Calculated properties

| crystal | system | functional | remark | thermochemical onset at 0 K [eV] |
|---|---|---|---|---|
| gas-phase dissociative electron attachment e⁻ + PhEt → Ph⁻ + C2H5 | parent molecule: ethylbenzene | B2GP-PLYP-D3(BJ)//ωB97X-D3(BJ) | not checked against measurements | 3.24 |